Relaxed structures from a DFT study of the gas-phase silylation RuF5 + SiHCl3 → Ru(SiCl3)F4 + HF

They can include metastable forms and fragments. Learned potentials proposed many of the starting structures.

The reactants' complex (3 Cl, 5 F, 1 H, 1 Ru and 1 Si atoms, quartet), relaxed in ωB97X-D3(BJ):
11
pbc="F F F"
Ru -0.69 1.069 0.86
F -0.277 2.582 -0.085
F -0.658 1.912 2.446
F 1.105 0.621 0.913
F -1.08 -0.566 1.608
F -2.472 1.372 0.575
Cl 0.426 -2.957 -2.395
Si 0.896 -1.467 -1.122
H 0.919 -1.919 0.265
Cl 2.556 -0.524 -1.729
Cl -0.725 -0.122 -1.336
